{"compound": "MgAl2SiN4", "space_group": "I-42m", "method": "diffusion Monte Carlo on cohesion (with LDA's fixed nodes, against r2SCAN)", "change in cohesive energy on going from DFT to diffusion QMC [eV per atom]": 0.02}